vdW-DF3-opt2 run on AsFO [P21/c, #14] finished: total energy with respect to the P21 structure = -10.72 meV atom⁻¹